{"compound": "Mg2Cu", "space_group": "Fddd", "system": "neutral Cu-on-Mg antisite (site 2 of 2), 36-atom cell", "method": "mBEEF", "mean density of states in a window of roughly ±0.4 eV centred on EF [states/eV per atom]": 0.317}
{"compound": "Pt14NbTa", "space_group": "P4/mmm, #123", "system": "neutral Pt vacancy (V_Pt) (site 1 of 5), supercell size: 32 atoms", "method": "OFR2", "mean density of states in a window of roughly ±0.4 eV centred on EF [states/eV per atom]": 0.889}
{"compound": "In6Ga", "space_group": "C2/m", "system": "Si substituting for In (next to 2 Ga and 10 In), 1 in 24", "method": "r2SCAN meta-GGA", "remark": "doubtful", "mean density of states in a window of roughly ±0.4 eV centred on EF [states/eV per atom]": 0.394}
{"compound": "ZrS", "space_group": "P4/nmm, #129", "method": "GFN1-xTB (tight binding)", "mean density of states in a window of roughly ±0.4 eV centred on EF [states/eV per atom]": 3.405}